Computed values

In experiments on unstrained ZrO2 (tetragonal, P42/nmc), the band gap is 5.78 eV (direct). At the GW (G0W0@LDA) level, ZrO2 in P42/nmc (+3.38% shear strain between [110] and [001]) shows a calculated band gap of 5.76 eV.

According to PET-MAD-S 1.6 (machine-learned potential), an atomically thin sheet of MoS2 (under an in-plane biaxial strain of +4.5%) (remark: without LO-TO splitting) has a highest zone-center phonon of 417 cm-1.

According to HSE06@PBE, Sr2ZrHfO6 in I4/m has a calculated band gap of 5.75 eV.

At the DFT-LDA level, TiNb in Cmmm shows a density of states within about 0.2 eV of the Fermi level of 1.732 states/eV per atom and a mean Fermi velocity of 3.594 10⁵ m/s.

According to r²SCAN, TaNbO5 in Pmc21 has an electron effective mass of 0.76 m_e.

At the MACE-MPA-0 (machine-learned potential) level, MgCuAl4O8 in F-43m shows a formation energy of -2.78 eV/atom.

According to DFT-LDA, TaVS2 in R-3m has a formation energy of -0.66 eV/atom.

At the optB86b-vdW level, ordered CoGe0.5Si0.5 in P2_1/m shows a formation energy of -0.37 eV/atom.